amorphous InGaZnO4 with a low mass density of 5.53 g cm⁻³, Ga atom (bonded to 4 O; 2.79 Å from the defect) at interstitial H (charge -1; as H on metal; nearest metals Zn at 1.8 Å, In at 1.9 Å, Zn at 2.5 Å, Ga at 2.8 Å and In at 3.1 Å); DFT (r2SCAN) (remark: such values missed their lab check; a learned potential made the glass; usually not the lowest form at this charge); ⁷¹Ga quadrupole coupling constant (C_Q) -14.5 MHz; electric field gradient asymmetry parameter 0.27